Calculated properties

At the PBEsol level, SmNiFeGa2 [I-4m2] (on the lattice of SmNiFeSn2) shows an average nearest-neighbor distance ⟨dNN⟩ of 2.648 Å and a mean distance d_avg of the 4 nearest atoms from the Ga site of 2.450 Å.
At the PBE level, TiSiC2 [P3m1] (on the lattice of HfSiC2) shows an average nearest-neighbor distance ⟨dNN⟩ of 2.024 Å and a mean distance d_avg of the 4 nearest atoms from the Ti site of 2.092 Å.
At the PBE level, CNTi2 [Pmm2, no. 25] (+2.4% biaxial strain parallel to (100), zero out-of-plane strain) shows an average nearest-neighbor distance ⟨dNN⟩ of 2.211 Å, a d_min(N–first shell) of 2.206 Å and a longest N–X distance (X = first-shell neighbor) of 2.219 Å.
According to PBE, Ge3Si2Sn [I-4m2, no. 119] ([100]–[001] shear strain: +2.4%) has an average nearest-neighbor distance ⟨dNN⟩ of 2.476 Å, a d_min(Ge–first shell) of 2.443 Å and a longest Ge–X distance (X = first-shell neighbor) of 2.639 Å.